DFT results

crystal; space group; system; functional; remark; result; measured
molybdenum nitride MoN; -; (11-20) film, around 9 angstroms thick, outermost molybdenum swapped out for titanium; PBEsol; -; work function 3.77 eV; -
orthorhombic PtSi(010) surface; -; film thickness 10.8 Å; PET-MAD-S 1.6 (machine-learned potential); -; surface energy 1.60 J/m2; -
zirconium phosphide ZrP2; Pnma, orthorhombic; (010) slab, film thickness 3.5 Å; LDA; doubtful; density of states within about 0.2 eV of the Fermi level 0.308 states/eV per atom; -
Pb2STe; Pmm2; -; r²SCAN; -; "lattice constant a 4.422 Å; lattice constant b 6.268 Å; lattice constant c 4.607 Å; density 7.465 g/cm³; mean distance to the nearest neighbour 2.987 Å; mean distance from Te to its 6 nearest neighbours 3.186 Å"; -
Ga2PN; P-4m2; -; PET-OMat-S (machine-learned potential); -; energy of mixing from GaN and GaP in the F-43m structure 219.9 meV/atom; -
RuCuAl4; P4/mmm; neutral Al vacancy, 24-atom cell; r²SCAN; -; density of states within about 0.4 eV of the Fermi level 0.340 states/eV per atom; -
ordered TiSi0.75Ge0.25; Fmmm, orthorhombic; Sb_{Ge}, 1-in-4 replacement; PBE; -; substitution energy 0.87 eV; -
aluminum nitride AlN; -; -; PBEsol; -; formation energy -1.52 eV/atom; formation enthalpy -76.1 kcal/mol (298 K, dissociation pressure)
ordered Al0.75Ga0.25P; P-43m, cubic; V_{Al}^{0}, 32-atom supercell; PBE+D4; doubtful: the moment doesn't fit the electron count, so bands are partly filled on this k-mesh; "net spin moment of the cell 1.889 μB; largest spin moment on one atom 0.383 μB"; -
tantalum molybdenum sulfide TaMoS4; P-6m2, hexagonal; Cl_{S} (next to 3 Mo), 1-in-16 replacement; PBE+D3(BJ); -; substitution energy 0.70 eV; -
Si2GeO6; C2, monoclinic; -; PBEsol; -; "density 3.170 g/cm³; mean distance to the nearest neighbour 1.639 Å; lattice constant a 8.666 Å; lattice constant b 4.932 Å; lattice constant c 5.511 Å; β of the conventional cell 90.65 °"; -
titanium niobium indium carbide TiNbInC; P-6m2, hexagonal; B_{C}, 1-in-8 replacement; MACE-MPA-0 (machine-learned potential); -; substitution energy 0.79 eV; -
BiSb5Se2Te7; Cm, monoclinic; sheet, 1 ML; r²SCAN+rVV10; -; electron effective mass 0.13 m_e; -
ordered Mg0.5Zn0.5I2; P2/m, monoclinic; -; HSE06@PBE; -; calculated smallest direct gap 3.288 eV; -
SnMg2GeO6; Cm, monoclinic; -; MACE-MPA-0 (machine-learned potential); -; bulk modulus 115 GPa; -
hafnium tungsten oxide HfWO4; P-1, triclinic; -; PET-OMAD-S (machine-learned potential); -; lowest optical phonon at the zone centre (negative if imaginary) 126.5 cm⁻¹; -
ordered Ta0.5Nb0.5P; Imm2, orthorhombic; V_{Nb}^{0}, 36-atom supercell; rev-vdW-DF2; -; calculated gap between filled and empty levels 0.000 eV; -
ThOSe; P4/nmm; (100) surface, 6.0 Å film; HSE06; -; electron affinity 2.32 eV; -
Cu-Zn compound CuZn; R-3m, rhombohedral; -; PBEsol; -; "lattice constant a 4.115 Å; lattice constant c 5.061 Å; density 8.654 g/cm³; mean distance to the nearest neighbour 2.521 Å; mean distance from Zn to its 8 nearest neighbours 2.523 Å"; CuZn (zhanghengite, Pm-3m): density 8.32 g/cm³ (calculated from X-ray cell)
NbWO4; Cmmm; -; PET-OMAD-S (machine-learned potential); -; bulk modulus 263 GPa; -
ordered In0.6Al0.4As; Cm, monoclinic; Al_{i}^{0}, 30-atom supercell; PBE; -; calculated gap between filled and empty levels 0.000 eV; -
Ru-Fe-Sn compound Ru2FeSn; Fm-3m, cubic; V_{Sn}^{0}, 32-atom supercell; PBEsol; -; "density of states within about 0.4 eV of the Fermi level 0.893 states/eV per atom; spin polarisation near the Fermi level 32.87 %; net spin moment of the cell 29.16 μB; largest spin moment on one atom 3.008 μB"; -
tin oxide SnO2; P3221, trigonal; -; HSE06@PBE; -; "calculated widest gap near the Fermi level 3.358 eV; calculated gap between filled and empty levels 3.358 eV"; SnO2 (P42/mnm): band gap 3.7 eV (n-type)
Ba2ZnSb2; C2/c; -; PBEsol; -; "lattice constant a 9.930 Å; lattice constant b 14.05 Å; lattice constant c 6.910 Å"; -
Cu-Ni-Sn compound CuNi3Sn2; Immm, orthorhombic; -; PBE; -; "lattice constant a 3.609 Å; lattice constant b 3.879 Å; lattice constant c 12.77 Å; density 8.867 g/cm³; mean distance to the nearest neighbour 2.537 Å; shortest distance between two atoms 2.469 Å"; -
potassium gold germanide K3AuGe4; Pmmn, orthorhombic; Au_{Ge}^{0} (site 2 of 2), 32-atom supercell; r²SCAN; -; calculated gap between filled and empty levels 0.000 eV; -
iridarsenite (IrAs2); -; (010) slab, film thickness 6.1 Å; PBE; -; calculated smallest direct gap 0.651 eV; -
Li-Sc-Ga compound LiSc2Ga2; P4/mbm, tetragonal; -; rev-vdW-DF2; doubtful: it includes the strain energy of another functional's geometry; formation energy -0.47 eV/atom; -
Zr-Ni-Al compound ZrNiAl; P-62m, hexagonal; (10-10) slab, film thickness 6.0 Å; PBE; -; surface energy 2.10 J/m2; -
cubic La2O3; Ia-3; Ti substituting for La (site 2 of 2), 1 in 16; PBE; -; "lattice constant a 11.29 Å; mean distance from the doped site to its 6 nearest neighbours 2.175 Å; change in volume per atom -2.947 %"; -
ordered WTe1.5S0.5; -; sheet; LDA; -; calculated band gap 1.21 eV; -
BiSbSeTe2; R3m, rhombohedral; sheet, 2L; PBE+D3(BJ); -; electron effective mass 0.09 m_e; -